Simulation summary

VUB4 (Pbam) by r²SCAN -> nearest neighbours (B–B) 1.73 Å, nearest neighbours (V–B) 2.32 Å, nearest neighbours (U–B) 2.63 Å
Ga3La7N2 (Cmmm) by r²SCAN -> nearest neighbours (La–N) 2.48 Å, nearest neighbours (La–Ga) 3.31 Å
Cs2RbAlCl6 (Fm-3m) by r²SCAN+rVV10 -> nearest neighbours (Al–Cl) 2.33 Å, nearest neighbours (Rb–Cl) 3.04 Å, nearest neighbours (Cs–Cl) 3.81 Å
Co4YCa (F-43m) by r²SCAN -> nearest neighbours (Co–Co) 2.53 Å, nearest neighbours (Ca–Co) 2.98 Å, nearest neighbours (Y–Co) 2.98 Å
dinickel silicide (Cmcm) by r²SCAN -> nearest neighbours (Ni–Si) 2.28 Å, nearest neighbours (Ni–Ni) 2.40 Å
LiNiPdF6 (P42nm) by r²SCAN+U -> nearest neighbours (Ni–F) 1.97 Å, nearest neighbours (Li–F) 1.98 Å, nearest neighbours (Pd–F) 1.98 Å
RhKBr4 (C2/c) by r²SCAN+rVV10 -> nearest neighbours (Rh–Br) 2.47 Å, nearest neighbours (K–Br) 3.22 Å
InCa8 (I4/mmm) by r²SCAN -> nearest neighbours (Ca–Ca) 3.51 Å, nearest neighbours (Ca–In) 3.64 Å
Al4Pd3RhLa2 (P-4m2) by r²SCAN -> nearest neighbours (Pd–Al) 2.50 Å, nearest neighbours (Rh–Al) 2.50 Å, nearest neighbours (La–Pd) 3.32 Å
CoGeIrO6 (P-31c) by r²SCAN+U -> nearest neighbours (Ge–O) 1.89 Å, nearest neighbours (Ir–O) 1.93 Å, nearest neighbours (Co–O) 2.11 Å
Pt9YCa2 (R-3m) by r²SCAN -> nearest neighbours (Pt–Pt) 2.65 Å, nearest neighbours (Ca–Pt) 3.08 Å, nearest neighbours (Y–Pt) 3.09 Å
RbAgYF5 (C2/c) by r²SCAN -> nearest neighbours (Y–F) 2.15 Å, nearest neighbours (Ag–F) 2.31 Å, nearest neighbours (Rb–F) 2.81 Å
BiSe2 (C2/m) by r²SCAN+rVV10 -> nearest neighbours (Se–Se) 2.33 Å, nearest neighbours (Bi–Se) 2.88 Å
TiTeSe (P21/m) by r²SCAN+rVV10 -> nearest neighbours (Ti–Se) 2.53 Å, nearest neighbours (Ti–Te) 2.77 Å
vanadium borate (P21/m) by r²SCAN+U -> nearest neighbours (B–O) 1.36 Å, nearest neighbours (V–O) 1.97 Å
C4H11NO4 (Pca21) by r²SCAN+rVV10 -> nearest neighbours (H–O) 0.99 Å, nearest neighbours (H–N) 1.04 Å, nearest neighbours (C–H) 1.09 Å, nearest neighbours (C–O) 1.25 Å